{"compound": "ZnTe", "system": "S interstitial migration, charge state -2", "method": "DFT-HSE06", "remark": "this method missed its lab check", "migration barrier (in all three dimensions) [eV]": 0.99}
{"compound": "anatase TiO₂", "space_group": "I4₁/amd", "system": "Cr interstitial migration, charge state +3, unpaired electrons: 3", "method": "DFT-r2SCAN", "migration barrier (in all three dimensions) [eV]": 1.08}
{"compound": "orthorhombic AuBiO₃", "space_group": "Pbcm", "system": "Bi vacancy migration, ion charge: 3, path: the easiest", "method": "r²SCAN on a learned potential's paths", "migration barrier [eV]": 2.28}
{"compound": "corundum Al₂O₃", "system": "Ga interstitial migration, charge state +3", "method": "RPA+ on HSE06's orbitals", "remark": "this method missed its lab check", "migration barrier (in all three dimensions) [eV]": 2.85}
{"compound": "ordered zinc blende SiGe", "system": "Ag interstitial migration, charge state +1", "method": "CCSD(T) embedded in RPA+", "remark": "The region's orbitals weren't clearly set apart from the rest in both structures, so the two regions may not be alike; The program warned of embedding_orbital_count_uncertain", "migration barrier (in all three dimensions) [eV]": 0.35}
{"compound": "InP", "system": "Ga interstitial migration, charge state +3", "method": "RPA+ on r²SCAN's orbitals", "migration barrier (in all three dimensions) [eV]": 1.40}
{"compound": "LiTaO3", "system": "N migration by the interstitial mechanism, rhombohedral, charge +3", "method": "DFT-HSE06", "remark": "In earlier runs, with structures that HSE06 relaxed itself, its barrier was 0.95 eV, so r2SCAN's may not suit this or the later methods; this method missed its lab check", "migration barrier (within the (0 0 1) plane) [eV]": 0.82}
{"compound": "Si", "system": "S interstitial migration, charge state 0", "method": "DFT-HSE06", "migration barrier (in all three dimensions) [eV]": 1.59}
{"compound": "GaN", "system": "Si interstitial migration, charge state +4", "method": "DFT-HSE06", "remark": "In r2SCAN another form that isn't compact lies up to 0.1 eV below the one that the barrier counts from", "migration barrier (within the (0 0 1) plane) [eV]": 1.89}
{"compound": "rutile SnO₂", "system": "diffusion of the Sc_{Sn}-V_{Sn} complex, charge state -5", "method": "DFT-r2SCAN", "remark": "r2SCAN's barrier changed by -0.33 eV from the smaller supercell to the larger, so it may not be converged in the cell's size; The guest and the vacancy have formal charges of one sign, so they may repel, and be kept together only by the definition; this method missed its lab check", "migration barrier (in all three dimensions) [eV]": 2.52}
{"compound": "NbNiB", "space_group": "Cmcm", "system": "B migration by the interstitial mechanism, path: the easiest", "method": "r²SCAN on a learned potential's paths", "migration barrier [eV]": 2.58}
{"compound": "BN", "system": "O migration by the interstitial mechanism, hexagonal, charge 0", "method": "CCSD(T) embedded in RPA+", "remark": "this method missed its lab check", "migration barrier (within the (0 0 1) plane) [eV]": 0.86}
{"compound": "rhombohedral AlLaO₃", "space_group": "R3̄c", "system": "Sn interstitial migration, charge state 0", "method": "DFT-r2SCAN", "remark": "r2SCAN's barrier changed by -0.60 eV from the smaller supercell to the larger, so it may not be converged in the cell's size", "migration barrier (in all three dimensions) [eV]": 1.90}
{"compound": "3C-SiC", "system": "P interstitial migration, charge state +1, unpaired electrons: 2", "method": "CCSD(T) embedded in RPA+", "remark": "If the spin changes on the way, to 0 unpaired electrons, the barrier in HSE06 could be as low as 2.20 eV; The program warned of lost_moment; The region's orbitals weren't clearly set apart from the rest in both structures, so the two regions may not be alike; this method missed its lab check", "migration barrier (in all three dimensions) [eV]": 2.17}
{"compound": "β-Ga₂O₃", "system": "Fe interstitial migration, charge state +3, unpaired electrons: 5", "method": "DFT-r2SCAN", "remark": "this method missed its lab check", "migration barrier (along [0 1 0]) [eV]": 0.69}
{"compound": "ZnO", "system": "Mo interstitial migration, charge state +4, unpaired electrons: 2", "method": "DFT-r2SCAN", "remark": "In r2SCAN a form with the displaced host atom further from the guest, or the host further rearranged, lies up to 0.8 eV below the lowest compact form; this method missed its lab check", "migration barrier (within the (0 0 1) plane) [eV]": 1.06}
{"compound": "C", "system": "Ca migration by the interstitial mechanism, diamond-cubic, charge +2, unpaired electrons: 2", "method": "RPA+ on r²SCAN's orbitals", "remark": "In r2SCAN a form with the displaced host atom further from the guest, or the host further rearranged, lies up to 0.6 eV below the lowest compact form; If the spin changes on the way, to 0 unpaired electrons, the barrier in r2SCAN could be as low as 2.29 eV, or lower if opposite spins part; If the spin changes on the way, to 0 unpaired electrons, the barrier in HSE06 could be as low as 2.50 eV, or lower if opposite spins part; r2SCAN's own value at that k-point differs by 0.38 eV from that with the cell's usual sampling, so the defect's levels disperse or its state differs", "migration barrier (in all three dimensions) [eV]": 2.76}
{"compound": "α-quartz GeO₂", "space_group": "P3₁21", "system": "diffusion of the S_{O}-V_{O} complex, charge state +2", "method": "DFT-r2SCAN", "migration barrier (along [0 0 1]) [eV]": 2.82, "top of the highest hop in which the guest moves [eV]": 1.98, "upper bound on the migration barrier (in all three dimensions) [eV]": 2.89}
{"compound": "AlN", "system": "diffusion of the Si_{Al}-V_{Al} complex, charge state -2", "method": "DFT-HSE06", "remark": "this method missed its lab check", "migration barrier (within the (0 0 1) plane) [eV]": 3.36}
{"compound": "Y2O3", "space_group": "Ia-3", "system": "Au migration by the interstitial mechanism, bixbyite, charge +1", "method": "DFT-HSE06", "migration barrier (in all three dimensions) [eV]": 0.70}
{"compound": "orthorhombic NiSi", "space_group": "Pnma", "system": "C interstitial migration", "method": "DFT-r2SCAN", "migration barrier (along [1 0 0]) [eV]": 1.01, "upper bound on the migration barrier (in all three dimensions) [eV]": 1.17}
{"compound": "β-Si₃N₄", "system": "As interstitial migration, charge state -1", "method": "RPA+ on r²SCAN's orbitals", "remark": "this method missed its lab check", "migration barrier (along [0 0 1]) [eV]": 0.36}
{"compound": "rock salt CaSe", "system": "Ca interstitial migration, ion charge: 2, path: the easiest", "method": "HSE06 on a learned potential's paths", "migration barrier [eV]": 0.86}
{"compound": "zircon-type ZrSiO₄", "system": "Li interstitial migration, charge state +1", "method": "CCSD(T) embedded in RPA+", "remark": "this method missed its lab check", "migration barrier (along [0 0 1]) [eV]": 0.08}
{"compound": "AlAs", "space_group": "F-43m", "system": "Cu migration by the interstitial mechanism, zinc-blende, charge +1", "method": "DFT-HSE06", "migration barrier (in all three dimensions) [eV]": 0.33}
{"compound": "orthorhombic ZrSrO₃", "space_group": "Pnma", "system": "Sr vacancy migration, ion charge: 2, path: the easiest", "method": "r²SCAN on a learned potential's paths", "migration barrier [eV]": 3.31}
{"compound": "Y3Al5O12", "space_group": "Ia-3d", "system": "Cl migration by the interstitial mechanism, garnet, charge +1", "method": "DFT-HSE06", "migration barrier (in all three dimensions) [eV]": 1.22}
{"compound": "monoclinic BeP₂", "space_group": "C2/c", "system": "Be interstitial migration, ion charge: 2, path: the easiest", "method": "r²SCAN on a learned potential's paths", "migration barrier [eV]": 0.55}
{"compound": "ZnSe", "system": "diffusion of the Ga_{Zn}-V_{Zn} complex, charge state -1", "method": "CCSD(T) embedded in RPA+", "remark": "this method missed its lab check", "migration barrier (in all three dimensions) [eV]": 1.69}
{"compound": "MgO", "system": "Ti interstitial migration, charge state +4", "method": "DFT-r2SCAN", "remark": "In r2SCAN another form that isn't compact lies up to 0.3 eV below the one that the barrier counts from; this method missed its lab check", "migration barrier (in all three dimensions) [eV]": 2.43}
{"compound": "CdTe", "system": "diffusion of the Cu_{Cd}-V_{Cd} complex, charge state -2, unpaired electrons: 1", "method": "DFT-HSE06", "migration barrier (in all three dimensions) [eV]": 1.16, "top of the highest hop in which the guest moves [eV]": 0.88}
{"compound": "hexagonal La₂O₃", "system": "diffusion of the N_{O}-V_{O} complex, charge state +1", "method": "DFT-r2SCAN", "remark": "this method missed its lab check", "migration barrier (within the (0 0 1) plane) [eV]": 0.72}